First-principles data

[RPBE//rev-vdW-DF2] surface step Si2H6* → SiH3SiH2* + H* on the Ni termination of δ-Ni2Si(100) (cell axes b < a < c) covered beforehand with 5.7 CO per nm², 1.05 nm² cell (remark: the layer rearranges into a higher form than its reference, and a lower one may exist): transition-state energy relative to the separately adsorbed products = 0.49 eV
[RPBE//rev-vdW-DF2] CH3OH* dissociating to CH3* + OH* on Mo(110) carrying 2.3 preadsorbed (EtCp) per square nanometre, 1.75 nm² cell: transition-state energy relative to the separately adsorbed products = 2.42 eV, TS energy vs. gas-phase reactant = 1.62 eV